Calculated properties

compound  space group  case  theory  result
δ-WN  P-6m2  -  PBEsol  density of states N(E) averaged over approximately E_F ± 0.2 eV 0.517 states/eV per atom; average electron speed at the Fermi level 7.012 10⁵ m/s
MgTi2O4  Fd-3m  at 10 GPa  SevenNet-l3i5 (machine-learned potential)  mean atomic volume 10.5 Å³/atom
cubic AlN  F-43m  -  PBEsol  total energy per atom referenced to the wurtzite (B4) structure 22.43 meV per atom
tetragonal Pb2HfZrO6  P4/mmm  at the lattice parameters of Pb2HfTiO6  PBEsol  calculated energy gap 2.27 eV